Zr5Ge2Si in Cmcm, #63 by r2SCAN → density 6.64 g cm⁻³, decomposition energy (negative if stable) 6 meV/atom, cohesive energy 5.98 eV/atom, DOS at EF 0.41 per eV per atom
Be(OH)2 in C2 by r2SCAN+rVV10 → density 2.08 g cm⁻³, decomposition energy (negative if stable) 45 meV/atom, cohesive energy 4.66 eV/atom; vs observed: Be(OH)2 (P212121): density = 1.85 g/cm³ (298 K), cohesive energy = 517.98 kcal/mol (single crystal, atomization enthalpy at 298.15 K)
GeSiO4 in I41md, #109 by r2SCAN → density 5.34 g cm⁻³, decomposition energy (negative if stable) 97 meV/atom, cohesive energy 5.64 eV/atom
NaBaAs in P4/nmm, #129 by r2SCAN+rVV10 → density 4.37 g cm⁻³, decomposition energy (negative if stable) 23 meV/atom, cohesive energy 3.20 eV/atom
Ba2Ni3N2 in Cmce, #64 by r2SCAN+rVV10 → density 5.98 g cm⁻³, cohesive energy 4.62 eV/atom, DOS at EF 0.37 per eV per atom
BaPdGa in P213, #198 by r2SCAN → density 6.36 g cm⁻³, decomposition energy (negative if stable) -33 meV/atom, cohesive energy 3.70 eV/atom, DOS at EF 0.64 per eV per atom
Tl3BiO3 in Cm by r2SCAN+rVV10 → density 8.99 g cm⁻³, decomposition energy (negative if stable) 82 meV/atom, cohesive energy 3.44 eV/atom
Ba2InN in Pm, no spin by r2SCAN+rVV10 → density 5.52 g cm⁻³, cohesive energy 3.59 eV/atom, DOS at EF 0.303 per eV per atom
ScGa3N4 in Pmn21, #31 by r2SCAN → density 5.33 g cm⁻³, decomposition energy (negative if stable) 112 meV/atom, cohesive energy 4.89 eV/atom
Th3CN2 in P-3m1 by r2SCAN → density 11.29 g cm⁻³, decomposition energy (negative if stable) -2 meV/atom, cohesive energy 7.15 eV/atom, DOS at EF 0.37 per eV per atom
RbKBi2O6 in R3, #146 by r2SCAN → density 5.97 g cm⁻³, decomposition energy (negative if stable) 3 meV/atom, cohesive energy 3.59 eV/atom
Ti2Nb3Ge3 in P3, #143 by LDA → density 7.73 g cm⁻³, DOS at EF 0.79 per eV per atom
spinel Cd2SiO4 by r2SCAN → density 6.41 g cm⁻³, decomposition energy (negative if stable) 119 meV/atom, cohesive energy 4.55 eV/atom
BaIrB in P63/mmc, #194 by r2SCAN → density 9.40 g cm⁻³, decomposition energy (negative if stable) 208 meV/atom, cohesive energy 5.44 eV/atom, DOS at EF 0.41 per eV per atom
Ba2CrO5 in C2/m, #12 by r2SCAN → density 4.65 g cm⁻³, decomposition energy (negative if stable) 8 meV/atom, cohesive energy 5.34 eV/atom
YAlF6 in R-3m, #166 by r2SCAN → density 4.55 g cm⁻³, cohesive energy 5.64 eV/atom
ZrIrPt in Pnma, #62 by r2SCAN → density 15.89 g cm⁻³, decomposition energy (negative if stable) 92 meV/atom, cohesive energy 7.09 eV/atom, DOS at EF 0.52 per eV per atom
K2VO2(PO4) in Cc, #9 by PBEsol → density 2.54 g cm⁻³
TmPdGe in Imm2, #44 by r2SCAN → density 10.30 g cm⁻³, decomposition energy (negative if stable) -54 meV/atom, DOS at EF 0.34 per eV per atom
PrPdCu4 in F-43m, #216 by r2SCAN → density 9.19 g cm⁻³, decomposition energy (negative if stable) 37 meV/atom, DOS at EF 0.62 per eV per atom
ThNi3Al2 in Cmmm by r2SCAN+rVV10 → density 8.38 g cm⁻³, decomposition energy (negative if stable) 30 meV/atom, cohesive energy 5.34 eV/atom, DOS at EF 0.77 per eV per atom
PdPtSi in Pnma, #62 by r2SCAN → density 12.57 g cm⁻³, cohesive energy 5.56 eV/atom, DOS at EF 0.178 per eV per atom
CsCd in R-3m by r2SCAN+rVV10 → density 3.63 g cm⁻³, cohesive energy 1.08 eV/atom, DOS at EF 0.728 per eV per atom
CsLiLu2O4 in P63mc, #186 by r2SCAN → density 7.62 g cm⁻³, decomposition energy (negative if stable) 53 meV/atom, cohesive energy 5.76 eV/atom
Be4P6N12S in I-43m by r2SCAN → density 2.95 g cm⁻³, decomposition energy (negative if stable) -1 meV/atom, cohesive energy 5.06 eV/atom
BiScGeTe4 in P21/m, #11 by r2SCAN+rVV10 → density 6.13 g cm⁻³, decomposition energy (negative if stable) 48 meV/atom, cohesive energy 3.54 eV/atom
Hf4Ga2C3 in R-3m by r2SCAN → density 11.28 g cm⁻³, cohesive energy 6.87 eV/atom, DOS at EF 0.149 per eV per atom
Y3InN in Pm-3m by PBE → density 5.86 g cm⁻³, decomposition energy (negative if stable) -109 meV/atom, cohesive energy 5.06 eV/atom, DOS at EF 0.41 per eV per atom
Rb2PdPt2S4 in Fmmm by r2SCAN+rVV10 → density 6.01 g cm⁻³, decomposition energy (negative if stable) 5 meV/atom, cohesive energy 4.25 eV/atom
WOs3B4 in Fmm2, #42 by r2SCAN → density 15.76 g cm⁻³, decomposition energy (negative if stable) 64 meV/atom, cohesive energy 7.37 eV/atom, DOS at EF 0.34 per eV per atom
LiPt2Al in Fm-3m, #225 by r2SCAN+rVV10 → density 13.40 g cm⁻³, decomposition energy (negative if stable) 18 meV/atom, cohesive energy 5.37 eV/atom, DOS at EF 0.48 per eV per atom
SrB4N4Te in P21/m, #11 by r2SCAN+rVV10 → density 3.50 g cm⁻³, decomposition energy (negative if stable) 55 meV/atom, cohesive energy 6.36 eV/atom